DFT results

We ran r2SCAN+U on Sc4FeMn3Cu4Lu4O20 (Cm) and found that its bulk modulus B0 is 158 GPa.
We ran r2SCAN+rVV10 on GeSb4Se4 (R-3m) and found that its bulk modulus B0 is 32 GPa.
When RuFeY (Imma) is calculated with r²SCAN, the bulk modulus B0 is 131 GPa.
We ran PBEsol on NbVN2 (P63/mmc) and found that its bulk modulus B0 is 314 GPa.
We ran r2SCAN+U on MgMo3O6 (Pc) and found that its bulk modulus B0 is 176 GPa.
When D019 Co3Pt (P63/mmc) is calculated with r²SCAN, the bulk modulus B0 is 230 GPa.
When MnAl2 (Immm) is calculated with r²SCAN, the bulk modulus B0 is 96 GPa.
We ran r²SCAN on Nb5Te4 (I4/m) and found that its bulk modulus B0 is 82 GPa.
We ran PBEsol on NiNbC (P4/nmm) and found that its bulk modulus B0 is 247 GPa.
When SnZr2Se6 (P-31m) is calculated with r2SCAN+rVV10, the bulk modulus B0 is 31 GPa.
We ran r²SCAN on TiY2O2N2 (R3m) and found that its bulk modulus B0 is 184 GPa.
We ran r2SCAN+rVV10 on In13P11S3 (P3) and found that its bulk modulus B0 is 60 GPa.
When MgGaNOF6 (Ima2) is calculated with r²SCAN, the bulk modulus B0 is 49 GPa.
We ran r²SCAN on Mn4Ti3Sc (Im-3m) (non-spin-polarized) and found that its bulk modulus B0 is 171 GPa.
When NiCrSi (Pnma) is calculated with PBEsol, the bulk modulus B0 is 183 GPa.
When CoSmSi (P4/nmm) is calculated with r²SCAN, the bulk modulus B0 is 80 GPa.
We ran r2SCAN+rVV10 on MgKSb (P4/nmm) and found that its bulk modulus B0 is 27 GPa.
We ran r2SCAN+rVV10 on AgMn2AlTe4 (I-42m) and found that its bulk modulus B0 is 46 GPa.
When Nb8TiCrO7 (P4/mmm) is calculated with r²SCAN, the bulk modulus B0 is 213 GPa.
We ran r²SCAN on CdPbAg2O4 (C2/m) and found that its bulk modulus B0 is 101 GPa.
When NaPd2Al (P4/mmm) is calculated with r²SCAN, the bulk modulus B0 is 75 GPa.
When Bi3PbPt4HfY3 (I222) is calculated with r²SCAN, the bulk modulus B0 is 103 GPa.
When Na4CdO3 (Cc) is calculated with r2SCAN+rVV10, the bulk modulus B0 is 51 GPa.
We ran r2SCAN+U on Cu2Zn2MnSnO6 (Pm) and found that its bulk modulus B0 is 139 GPa.